C2H8CdI2N4O2 (P21/c) by PBEsol+D3(BJ) (remark: doubtful: it includes the strain energy of another functional's geometry) → heat of formation -0.66 eV atom⁻¹
orthorhombic Mg$_{3}$GaSn$_{4}$ intermetallic (Pmmm, No. 47) by r2SCAN meta-GGA → heat of formation -0.01 eV atom⁻¹
trigonal Co$_{2}$Sn$_{3}$ intermetallic (P-3m1, No. 164) by r2SCAN meta-GGA → heat of formation 0.15 eV atom⁻¹
orthorhombic MnPtCo$_{3}$Ni$_{3}$ intermetallic (Amm2, No. 38) by DFT (PBEsol) → heat of formation -0.01 eV atom⁻¹
tetragonal Na$_{2}$La$_{2}$BiCl$_{5}$ (sodium lanthanum bismuth chloride) (I4/mmm, No. 139) by HSE06+D3(BJ) (remark: doubtful: it includes the strain energy of another functional's geometry) → heat of formation -1.85 eV atom⁻¹
monoclinic NaRuO$_{3}$ (sodium ruthenium oxide) (P2$_{1}$/m, No. 11) by SevenNet-0 (machine-learned potential) → heat of formation -1.18 eV atom⁻¹
tetragonal V$_{5}$RuGe$_{2}$ (vanadium ruthenium germanide) (P-4m2, No. 115) by MACE-MPA-0 (machine-learned potential) → heat of formation -0.36 eV atom⁻¹
monoclinic ordered In$_{0.875}$Al$_{0.125}$As$_{0.25}$Sb$_{0.75}$ (Pm, No. 6) by DFT-LDA (remark: doubtful: it includes the strain energy of another functional's geometry) → heat of formation -0.12 eV atom⁻¹